Calculated properties

Ru (P6_3/mmc), Mo_Ru + N_i defect complex, cell with 96 lattice sites, defect–defect distance 4.28 Å, 1 bridging host atom, N 6-fold coordinated to Ru
functional: DFT (r2SCAN)
nearest N–Ru separation: 1.99 Å